| crystal | space group | theory | result |
|---|---|---|---|
| cerium rhenium boride (Ce8Re13B12) | R-3m, No. 166 | r2SCAN | Ce 5d electron count per atom (filled states) 2.5; occupied Ce 5d band center relative to the Fermi level -2.72 eV; Ce 4f electron count per atom (filled states) 1.0; occupied Ce 4f band center relative to the Fermi level -0.89 eV; Re 5d electron count per atom (filled states) 5.8; occupied Re 5d band center relative to the Fermi level -2.90 eV |
| Zr3AgGa3 | C2/m | r2SCAN | Ga 4p electron count per atom (filled states) 2.5; occupied Ga 4p band center relative to the Fermi level -2.49 eV |
| Sr-Ag-Al compound SrAgAl | P2_1/c, No. 14 | r2SCAN | Ag 4d electron count per atom (filled states) 9.8; occupied Ag 4d band center relative to the Fermi level -5.33 eV; Al 3p electron count per atom (filled states) 2.9; occupied Al 3p band center relative to the Fermi level -1.88 eV |
| Ba6AsP3 | R3 | r²SCAN+rVV10 | P 3p electron count per atom (filled states) 5.0; occupied P 3p band center relative to the valence band maximum -0.63 eV |
| strontium bismuth iridium oxide (SrBi2IrO6) | P2_1/c, No. 14 | r2SCAN | O 2p electron count per atom (filled states) 5.0; occupied O 2p band center relative to the valence band maximum -4.04 eV |
| Sr2Sn(OH)8 | P2_1/c, No. 14 | r2SCAN | H 1s electron count per atom (filled states) 0.3; occupied H 1s band center relative to the valence band maximum -4.85 eV |
| titanium nickel antimonide (Ti5NiSb2) | I4/mcm, No. 140 | r2SCAN | Sb 5p electron count per atom (filled states) 3.8; occupied Sb 5p band center relative to the Fermi level -3.87 eV |
| Y-Rh-Ir compound Y2RhIr | Fm-3m, No. 225 | r2SCAN | Y 4d electron count per atom (filled states) 2.0; occupied Y 4d band center relative to the Fermi level -2.61 eV; Rh 4d electron count per atom (filled states) 8.5; occupied Rh 4d band center relative to the Fermi level -2.28 eV; Ir 5d electron count per atom (filled states) 8.1; occupied Ir 5d band center relative to the Fermi level -2.54 eV |
| Sc3Cu4Sn2 | P-62m | r2SCAN | Sc 3d electron count per atom (filled states) 1.9; occupied Sc 3d band center relative to the Fermi level -1.74 eV; Cu 3d electron count per atom (filled states) 9.7; occupied Cu 3d band center relative to the Fermi level -3.03 eV; Sn 5s electron count per atom (filled states) 1.4; occupied Sn 5s band center relative to the Fermi level -7.79 eV |
| Na3LiNiSeO6 | C2 | r²SCAN+U | Ni 3d electron count per atom (filled states) 8.2; occupied Ni 3d band center relative to the valence band maximum -2.53 eV; Se 4p electron count per atom (filled states) 1.5; occupied Se 4p band center relative to the valence band maximum -6.42 eV; O 2p electron count per atom (filled states) 5.1; occupied O 2p band center relative to the valence band maximum -2.71 eV |
| Rb2Tl2GeO4 | P21/m | r²SCAN+rVV10 | Ge 4s electron count per atom (filled states) 0.5; occupied Ge 4s band center relative to the valence band maximum -6.65 eV; Ge 4p electron count per atom (filled states) 1.0; occupied Ge 4p band center relative to the valence band maximum -3.70 eV; O 2p electron count per atom (filled states) 5.1; occupied O 2p band center relative to the valence band maximum -2.21 eV |
| Ba2AuAs2 | C2/m | r²SCAN+rVV10 | Ba 5p electron count per atom (filled states) 6.0; occupied Ba 5p band center relative to the Fermi level -13.95 eV; Au 5d electron count per atom (filled states) 9.7; occupied Au 5d band center relative to the Fermi level -5.18 eV; As 4s electron count per atom (filled states) 1.8; occupied As 4s band center relative to the Fermi level -10.79 eV |